formula  method  C-C bond length of the adsorbed species [angstrom]
Ni(111)-adsorbed BHN(C(CH3)(NCH3))(CH3)  rev-vdW-DF2  1.51
CH3CH(CH3)CH3* on Al/Sc-terminated Al3Sc(111)  rev-vdW-DF2  1.53
CH3CH2CH3 on W(110)  rev-vdW-DF2  1.52
cyclo[CH2CH2CH2CH2CH2CH2] adsorbed on Mo(110)  rev-vdW-DF2  1.53
CH3CH(CH3)CH3 adsorbed on Ru(10-15)  rev-vdW-DF2  1.53